Calculated properties

gas-phase oxidative addition Ru(C2H5)Cp(CO) + Si2H6 → Ru(C2H5)(SiH3)2Cp(CO) by r2SCAN-D4//ωB97X-D3(BJ) (remark: the same calculation in ωB97M-V missed its lab check on transition metals' reaction enthalpies; the bond is only partly broken in the product) -> 298 K reaction enthalpy -112.6 kJ/mol
zirconium silicate (I4_1/amd), La on the Zr site, lowest formation energy configuration for each q by HSEsol (remark: the supercell may bias an open shell's anisotropy; not checked against measurements) -> lowest principal elastic dipole moment at charge +1 and E_F = E_v (positive sign: defect expands the lattice) 24.3 eV, median eigenvalue of P_ij for q = +1 and E_F = E_v (positive = lattice expansion) 25.2 eV, largest principal elastic dipole component, q = +1, Fermi level referenced to and set at the VBM (positive sign for lattice dilation) 31.5 eV
gaseous Ta(OEt)4⁻, anion of: tetraethoxotantalum by ωB97M-V//ωB97X-D3(BJ) -> multiplicity of the most stable spin state 1
gas-phase ligand exchange MoCp(CO)2(NO) + AlCl3 → MoCl(CO)2(NO) + AlCpCl2 by PW6B95-D3(BJ)//ωB97X-D3(BJ) (remark: not checked against measurements) -> 298 K reaction enthalpy 143.5 kJ/mol